Computed values

crystal & case & functional & remark & result \\
\hline
the gas-phase reaction Al(N(CH3)2)2(CH3) → Al(N(CH3)2)(CH3N)(CH3) + CH3 & - & optB88-vdW//PBE0-D3(BJ) & not checked against measurements & ΔH$_{r}$(T = 298 K) 344.7 kJ/mol \\
H + MoBr$_{4}$ → HBr + MoBr$_{3}$ (abstraction, gas phase) & - & r2SCAN-D4//ωB97X-D3(BJ) & the same calculation in ωB97M-V missed its lab check on transition metals' reaction enthalpies & ΔH$_{r}$(T = 298 K) -64.6 kJ/mol \\
gas-phase reaction Mn(hfac)2 + H2O → Mn(OH)(hfac) + Hhfac & hfac: hexafluoroacetylacetonato & PBE0-D3(BJ) & not checked against measurements & 298 K reaction enthalpy 119.9 kJ/mol; reaction entropy at 298 K and 1 bar 61 J/(mol K) \\
gas-phase reaction MoF6 + Si(OH)(NH2)3 → Mo(OSi(NH2)3)F5 + HF & second reactant: a molecular model of a silanol on nitride; surface modeled: silicon nitride & ωB97M-V//ωB97X-D3(BJ) & not checked against measurements & ΔH$_{r}$(T = 298 K) -39.5 kJ/mol; Gibbs free energy change for the reaction at 100 °C and 1 bar -30.0 kJ/mol; Gibbs free energy change for the reaction at 200 °C and 1 bar -26.7 kJ/mol; Gibbs free energy change for the reaction at 300 °C and 1 bar -23.4 kJ/mol; Gibbs free energy change for the reaction at 400 °C and 1 bar -20.0 kJ/mol \\